Formula & System & Theory & Local magnetic moment in the atomic spheres of the O at 40.7 fs [μ_B] & Local magnetic moment in the atomic spheres of the O at 49.42 fs [μ_B] & Local magnetic moment in the atomic spheres of the O at 57.36 fs [μ_B] & Local magnetic moment in the atomic spheres of the O at 67.59 fs [μ_B] & Local magnetic moment in the atomic spheres of the O at 77.73 fs [μ_B] & Local magnetic moment in the atomic spheres of the O at 87.86 fs [μ_B] \\
\hline
chlorinated monoclinic HfO2(-111), with 2.3 terminal Cl and 6.9 bridging Cl per nm² & recoil ejection of O from the surface, kick along the outward normal to the O atom, which has 4 O-Hf bonds to the surface and lies 3.14 Å below the highest atom, 1.31 nm² cell at 0 K, one trajectory after a recoil of 13.65 eV & r2SCAN molecular dynamics & 0.00 & 0.00 & 0.00 & 1.34 & 1.44 & 1.51 \\